DFT results

| formula | system | functional | remark | log₁₀ of the second-order rate constant (cm³ molecule⁻¹ s⁻¹) in the infinite-pressure limit at 100 °C | log₁₀ of the second-order rate constant (cm³ molecule⁻¹ s⁻¹) in the infinite-pressure limit at 200 °C | log₁₀ of the second-order rate constant (cm³ molecule⁻¹ s⁻¹) in the infinite-pressure limit at 300 °C | log₁₀ of the second-order rate constant (cm³ molecule⁻¹ s⁻¹) in the infinite-pressure limit at 400 °C |
|---|---|---|---|---|---|---|---|
| gas-phase protolytic ligand exchange between Zn(C2H5)2 and (CH3)2NNH2 forming Zn(CH3N(CH3)NH)(C2H5) and C2H6 | - | transition-state theory with Eckart tunneling on ωB97M-V//ωB97X-D3(BJ) | this method missed its lab check on rates | -27.4 | -25.1 | -23.5 | -22.3 |
| the gas-phase reaction Hf(CH3)2Cp2 + C6H5OH → Hf(OC6H5)(CH3)2Cp + CpH | second reactant: a molecular model of a phenolic hydroxyl; surface modeled: an oxidised carbon mask, or a resist | transition-state theory with Eckart tunneling on PBE0-D3(BJ)//ωB97X-D3(BJ) | not checked against measurements; part of the path wasn't followed, so the barrier may be higher | -24.9 | -23.1 | -21.9 | -21.0 |
| the gas-phase protolysis MoOF4 + HN(CH3)2 → MoO(N(CH3)2)F3 + HF | - | transition-state theory with Eckart tunneling on r²SCAN-D4//ωB97X-D3(BJ) | the same calculation in ωB97M-V missed its lab check on rates | -17.5 | -16.8 | -16.4 | -16.0 |
| the gas-phase silylation MoOCl4 + SiH2Cl2 → MoO(SiHCl2)Cl3 + HCl | - | transition-state theory with Eckart tunneling on PW6B95-D3(BJ)//ωB97X-D3(BJ) (ωB97X-V for some structures) | not checked against measurements | -31.5 | -27.9 | -25.5 | -23.8 |
| gas-phase insertion pathway from GeH4 + SiCl2 to GeH3SiHCl2 | - | transition-state theory with Eckart tunneling on r²SCAN-D4//ωB97X-D3(BJ) | the same calculation in ωB97M-V missed its lab check on rates; may be far slower at low pressure | -22.1 | -20.1 | -18.8 | -17.9 |
| gas-phase reaction Ti(N(CH3)2)4 + cyclo[CH2SiH2CH2SiH2] → Ti(CH2SiH2CH2SiH2N(CH3)2)(N(CH3)2)3 | second reactant: a molecular model of a carbosilane ring of two Si; surface modeled: a low-k organosilicate | transition-state theory with Eckart tunneling on r²SCAN-D4//ωB97X-D3(BJ) | not checked against measurements; another of the model's groups binds in the highest saddle, which may lie too low | -27.7 | -25.5 | -23.9 | -22.8 |
| the gas-phase reaction Si(CH3)3(N(CH3)2) + SiH3OH → Si(CH3)3(OSiH3) + HN(CH3)2 | second reactant: a molecular model of a lone silanol, in its smallest model; surface modeled: silica | transition-state theory with Eckart tunneling on ωB97M-V//ωB97X-D3(BJ) | not checked against measurements | -21.8 | -20.5 | -19.7 | -19.1 |
| gas-phase silylation reaction HfI4 + Si2H6 → Hf(SiH3)I3 + SiH3I | - | transition-state theory with Eckart tunneling on PW6B95-D3(BJ)//ωB97X-D3(BJ) | not checked against measurements | -30.4 | -27.0 | -24.8 | -23.2 |
| oxidative addition reaction Ru(CO)4 + Si2H6 → Ru(SiH3)2(CO)4 in the gas phase | - | transition-state theory with Eckart tunneling on ωB97M-V//ωB97X-D3(BJ) | this method missed its lab check on rates; overstated, as the saddle lies below the reactants; may be far slower at low pressure | -13.3 | -13.7 | -13.9 | -14.0 |
| gas-phase reaction HfCl4 + cyclo[NHSiH2NHSiH2] → Hf(NHSiH2NHSiH2Cl)Cl3 | second reactant: a molecular model of a silazane ring of two Si; surface modeled: silicon nitride | transition-state theory with Eckart tunneling on CCSD(T)//ωB97X-D3(BJ) | not checked against measurements; a structure keeps a stray imaginary mode; overstated, as the saddle lies below the reactants; its basis overbinds saddles with such heavy atoms, so the barrier is probably too low | -12.4 | -13.0 | -13.3 | -13.5 |
| gas-phase reaction NbF5 + HI → NbF4I + HF | - | transition-state theory with Eckart tunneling on CCSD(T)//ωB97X-D3(BJ) | the same calculation in ωB97M-V missed its lab check on rates; its basis overbinds saddles with such heavy atoms, so the barrier is probably too low | -19.0 | -17.7 | -16.8 | -16.2 |
| gas-phase reaction Hf(N(CH3)2)3Cp + HOSiH2OSiH2OH → Hf(OSiH2OSiH2OH)(N(CH3)2)3 + CpH | path: proton relay through the neighboring OH; second reactant: a molecular model of a pair of neighbouring silanols; surface modeled: silica | transition-state theory with Eckart tunneling on r²SCAN-D4//ωB97X-D3(BJ) | not checked against measurements; the direct proton transfer may be lower | -25.6 | -24.0 | -22.9 | -22.1 |
| gas-phase reaction SiCl(CH3)3 + B(OH)(OSiH3)2 → Si(CH3)3(OB(OSiH3)2) + HCl | second reactant: a molecular model of boron's hydroxyl; surface modeled: silica | transition-state theory with Eckart tunneling on PBE0-D3(BJ)//ωB97X-D3(BJ) | not checked against measurements | -32.3 | -28.7 | -26.4 | -24.8 |
| formation of MoO(SiH3)(OH)Cl2 from MoO2Cl2 and SiH4 via gas-phase addition | - | transition-state theory with Eckart tunneling on PW6B95-D3(BJ)//ωB97X-D3(BJ) | not checked against measurements; may be far slower at low pressure | -36.5 | -31.7 | -28.5 | -26.1 |
| gas-phase silylation reaction WF6 + SiHCl3 → W(SiCl3)F5 + HF | - | transition-state theory with Eckart tunneling on PW6B95-D3(BJ)//ωB97X-D3(BJ) | not checked against measurements | -45.5 | -39.0 | -34.7 | -31.6 |
| gas-phase protolysis Si(CH3)3(N(CH3)2) + HCl → SiCl(CH3)2(N(CH3)2) + CH4 | - | transition-state theory with Eckart tunneling on CCSD(T)//ωB97X-D3(BJ) | the same calculation in ωB97M-V missed its lab check on rates | -33.5 | -29.4 | -26.7 | -24.7 |
| gas-phase ligand exchange SiH3N(CH3)2 + AlH3 → SiH4 + AlH2(N(CH3)2) | - | transition-state theory with Eckart tunneling on CCSD(T)//ωB97X-D3(BJ) | not checked against measurements; overstated, as the saddle lies below the reactants | -9.5 | -10.1 | -10.8 | -11.2 |
| gas-phase addition Nb((CH3)3CN)(N(CH3)2)3 + H2 → NbH((CH3)3CNH)(N(CH3)2)3 | - | transition-state theory with Eckart tunneling on PBE0-D3(BJ)//ωB97X-D3(BJ) | not checked against measurements; may be far slower at low pressure | -27.8 | -24.5 | -22.3 | -20.8 |
| the gas-phase protolysis SiH2Cl2 + (CH3)3CNH2 → SiH2ClNHC(CH3)3 + HCl | - | transition-state theory with Eckart tunneling on PBE0-D3(BJ)//ωB97X-D3(BJ) | the same calculation in ωB97M-V missed its lab check on rates | -16.2 | -16.0 | -15.8 | -15.7 |
| homogeneous gas reaction Zn(CH3)2 + CH3 → Zn(CH2)(CH3) + CH4 (abstraction route) | - | transition-state theory with Eckart tunneling on ωB97M-V//ωB97X-D3(BJ) | - | -18.8 | -17.6 | -16.7 | -16.0 |
| the gas-phase protolysis MoO2F2 + N2H4 → MoO2(NH2NH)F + HF | - | transition-state theory with Eckart tunneling on r²SCAN-D4//ωB97X-D3(BJ) | the same calculation in ωB97M-V missed its lab check on rates | -14.8 | -14.7 | -14.7 | -14.6 |
| ligand-exchange reaction Si(CH3)3(N(CH3)2) + SiH2Cl2 → SiCl(CH3)2(N(CH3)2) + SiH2ClCH3 in the gas phase | - | transition-state theory with Eckart tunneling on r²SCAN-D4//ωB97X-D3(BJ) | not checked against measurements | -41.6 | -36.1 | -32.5 | -30.0 |
| oxidative addition reaction RhCl(CO)2 + SiH4 → RhH(SiH3)Cl(CO)2 in the gas phase | - | transition-state theory with Eckart tunneling on PW6B95-D3(BJ)//ωB97X-D3(BJ) | the same calculation in ωB97M-V missed its lab check on rates; in ωB97M-V at 300 °C it's limited by collisions, so only an upper bound; a lower saddle may exist; overstated, as the saddle lies below the reactants; may be far slower at low pressure | -9.4 | -9.3 | -9.3 | -9.5 |
| the gas-phase reaction Hf(CH3O)3Cp + SiH3OH → Hf(OSiH3)(CH3O)3 + CpH | second reactant: a molecular model of a lone silanol, in its smallest model; surface modeled: silica | transition-state theory with Eckart tunneling on ωB97M-V//ωB97X-D3(BJ) | not checked against measurements | -21.4 | -20.2 | -19.4 | -18.7 |